Calculated properties

ωB97M-V//r2SCAN+rVV10 gives the reaction O-InMe2* + H2O → O-InMe(OH)* + CH4 (co-reactant's ligand exchange; following O-H* + InMe3 → O-InMe2* + CH4; the grafted In is bonded to one O and one OH of the surface) on hydroxylated α-cristobalite SiO₂(101) with 4.9 single silanols per nm² (1.63 nm² cell) (remark: not checked against measurements) an E_ads before reaction (negative = bound) of -0.73 eV, a reaction energy from separated reactants to separated products of -0.87 eV, a pre-desorption reaction energy, from separated reactants to adsorbed products of -1.05 eV and a desorption energy E_des (gaseous product) of 0.18 eV.

HSE06-D3(BJ)//r2SCAN+rVV10 predicts that the etch step (*Si)2SiF2 + HF(g) → (*Si)SiF3 + *SiH (HF breaking the Si-Si back bond; once the site has reacted with 1 F2) on Si(100)-(2×1):F with one F on each dimer atom (1.18 nm² cell) (remark: not checked against measurements) has an E_ads before reaction (negative = bound) of -0.26 eV and a ΔE_rxn (separated reactants → product) of -1.08 eV.

RPBE//r2SCAN+rVV10 predicts that the ligand transfer F* + AlCl2(CH3) → Cl* + AlFCl(CH3), which hands Cl to a top Hf atom (originally bonded to 5 F and 1 O) on F-covered amorphous HfO₂ (6.7 F atoms/nm²) (1.19 nm² cell) (remark: not checked against measurements; one patch of a glass that a learned potential made; the surface is metastable, as it has a lower form) has an E_ads before reaction (negative = bound) of -0.86 eV, a reaction energy from the separated reactants to the separated products of 0.07 eV, an energy of the adsorbed product state with respect to the separated reactants of -0.83 eV and a desorption energy of the product molecule of 0.91 eV.

HSE06-D3(BJ)//r2SCAN+rVV10 predicts that the reaction PH3(g) → PH2* + H* (dissociative adsorption; PH2 goes to the Si atom and H to the C atom) at two bonded surface atoms (bare Si and bare C) on otherwise H-saturated 4H-SiC(112̄0) (1.07 nm² cell) (remark: not checked against measurements) has an E_ads before reaction (negative = bound) of -1.08 eV and a reaction energy ΔE, separated reactants → product of -3.26 eV.

ωB97M-V//r2SCAN+rVV10 gives the reaction H2S(g) → SH* + H* (dissociative adsorption; SH goes to the Ga atom and H to the As atom) at a threefold atom at the trench's edge and the dimer atom that it bears (bare Ga and bare As) on clean GaAs(001) beta2(2x4) (2.55 nm² cell) (remark: not checked against measurements) an E_ads before reaction (negative = bound) of -0.73 eV and a reaction energy ΔE, separated reactants → product of -1.14 eV.

rev-vdW-DF2//r2SCAN+rVV10 gives the etch step (*N)2(*NH)Si(NH2) + HF(g) → (*N)2SiF(NH2)···*NH2 (HF adding across the Si-N back bond (to *NH)) on β-Si₃N₄ (0001) slab with 6.0 surface NH₂ and 6.0 surface NH per square nanometer (1.50 nm² cell) (remark: not checked against measurements) an E_ads before reaction (negative = bound) of -0.73 eV and a ΔE_rxn (separated reactants → product) of 0.30 eV.

ωB97M-V//r2SCAN+rVV10 gives the reaction O-ZnEt* + N2O → O-Zn(OEt)* + N2 (oxidant's insertion; following O-H* + ZnEt2 → O-ZnEt* + C2H6; the grafted Zn is bonded to one O and one OH of the surface) on hydroxylated wurtzite ZnO(0001), OH_br density = 5.6 nm⁻² (br = bridging) (1.08 nm² cell) (remark: not checked against measurements; the polar slab has an unscreened field) an E_ads before reaction (negative = bound) of -0.37 eV, a reaction energy from separated reactants to separated products of -3.29 eV, a pre-desorption reaction energy, from separated reactants to adsorbed products of -3.48 eV and a desorption energy E_des (gaseous product) of 0.19 eV.

rev-vdW-DF2//r2SCAN+rVV10 predicts that the reaction GaCl3(g) + H* → GaCl2* + HCl(g) (exchange with a surface group; the two bonds swap partners) at a surface Ge atom on H-covered Ge(001)-2×1 (2.56 nm² cell) (remark: not checked against measurements) has an E_ads before reaction (negative = bound) of -0.73 eV, a reaction energy from separated reactants to separated products of -0.08 eV, a pre-desorption reaction energy, from separated reactants to adsorbed products of -0.41 eV and a desorption energy E_des (gaseous product) of 0.33 eV.

HSE06-D3(BJ)//r2SCAN+rVV10 gives the reaction PH3(g) → PH2* + H* (dissociative adsorption) at the two atoms of one dimer (bare Si and bare Si) on clean Si(001)-2×1, with one Sn atom just under the site (2.36 nm² cell) (remark: not checked against measurements; the adsorbed state is at another site) an E_ads before reaction (negative = bound) of -1.46 eV.

RPBE//r2SCAN+rVV10 predicts that the ligand transfer F* + SiCl4 → Cl* + SiFCl3, which hands Cl to a top In atom (originally bonded to 6 F) on InF3(01-12) (1.17 nm² cell) (remark: not checked against measurements) has an E_ads before reaction (negative = bound) of 0.37 eV, a reaction energy from the separated reactants to the separated products of -0.68 eV, an energy of the adsorbed product state with respect to the separated reactants of -0.13 eV and a desorption energy of the product molecule of -0.54 eV.

RPBE//r2SCAN+rVV10 gives the reaction Ge2H6(g) → GeH3* + GeH3* (dissociative adsorption; the two halves go to facing atoms of two dimer rows) at whichever two nearby dimer atoms give the lowest path (bare Ge and bare Ge) on clean Si(001) (2×1) with two atomic layers of Ge on top (2.36 nm² cell) (remark: not checked against measurements) an E_ads before reaction (negative = bound) of 0.18 eV, a reaction energy ΔE, separated reactants → product of -0.43 eV and a reaction energy relative to the separated reactants, product at the best site found of -0.99 eV.

r2SCAN+rVV10 predicts that the reaction Hf(NMe2)4 → Hf(NMe2)3* + NMe2* (dissociative adsorption) on Rh(111) clean surface (0.99 nm² cell) (remark: not checked against measurements; r2SCAN+rVV10's magnetism here may be an artefact) has an E_ads before reaction (negative = bound) of -4.06 eV, a reaction energy ΔE, separated reactants → product of -3.33 eV and a reaction energy relative to the separated reactants, product at the best site found of -3.97 eV.

RPBE//r2SCAN+rVV10 predicts that the reaction O-AlMe(OiPr)* + H2O → O-Al(OH)(OiPr)* + CH4 (co-reactant's ligand exchange; following O-H* + AlMe2(OiPr) → O-AlMe(OiPr)* + CH4; the grafted Al is bonded to two O of the surface) on amorphous InGaZnO4 with 6.9 OH per nm² (1.16 nm² cell) (remark: not checked against measurements; one patch of a glass that a learned potential made) has an E_ads before reaction (negative = bound) of -0.23 eV, a reaction energy from separated reactants to separated products of -1.34 eV, a pre-desorption reaction energy, from separated reactants to adsorbed products of -1.17 eV and a desorption energy E_des (gaseous product) of -0.17 eV.

r2SCAN+rVV10 predicts that the reaction H2(g) + Cl* → H* + HCl(g) (exchange with a surface group; the molecule's H atom bonds to the surface group's Cl atom, and the rest of the molecule stays on the surface) at a surface Ga atom on GaN(0001) with H background coverage around the reaction site (H on three top atoms in four, a neighbouring Ga bears H, 1.05 nm² cell) (remark: not checked against measurements) has an E_ads before reaction (negative = bound) of -0.29 eV and a reaction energy from separated reactants to separated products of 1.17 eV.

r2SCAN+rVV10 predicts that the reaction AsH3(g) → AsH2* + H* (dissociative adsorption; AsH2 goes to the Ga atom and H to the As atom) at two bonded surface atoms (bare Ga and bare As) on clean (110) surface of Al₀.₅Ga₀.₅As (1.36 nm² cell) (remark: not checked against measurements; one random arrangement of the alloy) has an E_ads before reaction (negative = bound) of -0.67 eV and a reaction energy ΔE, separated reactants → product of -0.71 eV.